{"compound": "2H-WS2", "space_group": "P63/mmc", "method": "r2SCAN+D4", "barrier to sliding [meV/Å²]": 2.33, "barrier to sliding, at the harder gap if there are two [meV/Å²]": 2.33}